Computed values

Al40Ba21 (P31m) was studied in DFT (r2SCAN), where its bulk resistivity times mean free path along the axis where the product is largest equals 154 ×10⁻¹⁶ Ω m².

CoFe4 (I4/mmm) was studied in DFT (r2SCAN), where its bulk resistivity times mean free path along the axis where the product is largest equals 12.6 ×10⁻¹⁶ Ω m² and its transport spin polarization Pt equals 58 %.

BaPdZn (P63/mmc) was studied in DFT (r2SCAN), where its bulk resistivity times mean free path along the axis where the product is largest equals 26.8 ×10⁻¹⁶ Ω m².

Sr2Ni4GeSi (P-3m1) was studied in DFT (r2SCAN), where its bulk resistivity times mean free path along the axis where the product is largest equals 105 ×10⁻¹⁶ Ω m².

C3Ti2Zr (P-3m1) was studied in DFT (r2SCAN), where its bulk resistivity times mean free path along the axis where the product is largest equals 26.6 ×10⁻¹⁶ Ω m².

Ba4GeSb (C2/c) was studied in DFT (r2SCAN), where its bulk resistivity times mean free path along the axis where the product is largest equals 184 ×10⁻¹⁶ Ω m² and its transport spin polarization Pt equals -33 %.

Within DFT (r2SCAN), AuBaIn (P-6m2) is found to have a bulk resistivity times mean free path along the axis where the product is largest of 17.2 ×10⁻¹⁶ Ω m².

Within DFT (r2SCAN), GaIr2NiZn2Zr3 (Amm2) is found to have a bulk resistivity times mean free path along the axis where the product is largest of 25.5 ×10⁻¹⁶ Ω m².

HfTi2Ni2Pd2As4 (Pm) was studied in DFT (r2SCAN), where its bulk resistivity times mean free path along the axis where the product is largest equals 260 ×10⁻¹⁶ Ω m².

BaCaAg2In2 (P-3m1) was studied in DFT (r2SCAN), where its bulk resistivity times mean free path along the axis where the product is largest equals 39.1 ×10⁻¹⁶ Ω m².

S4Sc8Sn (I4/m) was studied in DFT (r2SCAN), where its bulk resistivity times mean free path along the axis where the product is largest equals 65.6 ×10⁻¹⁶ Ω m².

AsRh2Sn (Pmn2_1) was studied in DFT (r2SCAN), where its bulk resistivity times mean free path along the axis where the product is largest equals 70.3 ×10⁻¹⁶ Ω m².